Computed values

| crystal | case | theory | remark | Arrhenius activation energy of the reaction from the adsorbed state (250 °C) [eV] | log10 of the rate constant of the reaction from the adsorbed state in s⁻¹ (250 °C) | log10 of the reverse rate constant in s⁻¹ (250 °C) | log10 of the reaction probability per collision (250 °C) |
|---|---|---|---|---|---|---|---|
| amorphous SiO₂ film surface with an areal OH density of 4.1/nm² | reaction OH* + OctSH → C8H17S* + H2O (OctSH = 1-octanethiol), 2.90 nm² slab cell, gas phase at 10 Pa | transition-state theory on optB88-vdW//r2SCAN+rVV10 | r2SCAN+rVV10 missed its lab check on sticking probabilities; one patch of a glass that a learned potential made; the slab has a lower form | 1.65 | -4.8 | -0.3 | -11.6 |